1. hexagonal lead telluride in P6<sub>3</sub>/mmc, hexagonal, uniaxially strained by +1.6% along [11-20]: GFN1-xTB (tight binding) strain energy 0.977 meV/atom, axial stress under uniaxial loading (tensile positive) 0.723 GPa
2. In3Ga2As4Sb in R3m, -1% biaxial strain in the (0001) plane: DFT-HSE06 strain energy 2.069 meV/atom, average in-plane stress (σ<sub>xx</sub> + σ<sub>yy</sub>)/2 (tensile > 0) -1.270 GPa
3. rhombohedral Cd<sub>4</sub>HgS<sub>3</sub>Te<sub>2</sub> in R3m, rhombohedral, +6.75% shear, axes [11-20] and [1-100]: DFT-PBEsol strain energy 6.802 meV/atom, σ<sub>shear</sub> 1.195 GPa
4. orthorhombic Zn<sub>4</sub>SSe<sub>2</sub>Te in Pmm2, orthorhombic, +3.6% shear, axes [100] and [010]: DFT (LDA) strain energy 1.773 meV/atom, σ<sub>shear</sub> 0.716 GPa
5. monoclinic RbKCaSnO<sub>4</sub> in P2/m, monoclinic, biaxial ε<sub>∥</sub> = -3%, (001) plane: DFT-PBEsol strain energy 18.08 meV/atom, average in-plane stress (σ<sub>xx</sub> + σ<sub>yy</sub>)/2 (tensile > 0) -6.675 GPa
6. tetragonal GeSi<sub>2</sub> in I-4m2, tetragonal, uniaxially strained by +2.4% along [001]: DFT (LDA) strain energy 4.260 meV/atom, axial stress under uniaxial loading (tensile positive) 2.843 GPa
7. Cd3HgS2Te2 in P3m1, +2% uniaxial strain along [0001], other dimensions held: r²SCAN+rVV10+SOC strain energy 2.986 meV/atom, axial stress under uniaxial loading (tensile positive) 1.606 GPa
8. trigonal NaLiTa<sub>2</sub>S<sub>4</sub> in P-3m1, trigonal, biaxial ε<sub>∥</sub> = -1%, (0001) plane: DFT-r2SCAN strain energy 2.517 meV/atom, average in-plane stress (σ<sub>xx</sub> + σ<sub>yy</sub>)/2 (tensile > 0) -2.456 GPa
9. tetragonal ordered Sn<sub>0.5</sub>Ge<sub>0.5</sub>O<sub>2</sub> in I-4m2, tetragonal, under biaxial strain of -2.4% in the (001) plane, other dimensions fixed: DFT-PBEsol strain energy 18.48 meV/atom, average in-plane stress (σ<sub>xx</sub> + σ<sub>yy</sub>)/2 (tensile > 0) -10.55 GPa
10. Ti2CuPd5 in I4/mmm, -2.4% biaxial strain in the (001) plane: EAM (force field) strain energy 6.433 meV/atom, average in-plane stress (σ<sub>xx</sub> + σ<sub>yy</sub>)/2 (tensile > 0) -3.049 GPa
11. Hf3ZrCN3 in Pm-3m, -0.8% biaxial strain in the (110) plane: PET-OMat-S (machine-learned potential) strain energy 2.400 meV/atom, average in-plane stress (σ<sub>xx</sub> + σ<sub>yy</sub>)/2 (tensile > 0) -4.051 GPa
12. hexagonal yttrium oxide in P-3m1, trigonal, +5.4% shear, axes [0001] and [11-20]: DFT-PBEsol strain energy 10.52 meV/atom, σ<sub>shear</sub> 4.693 GPa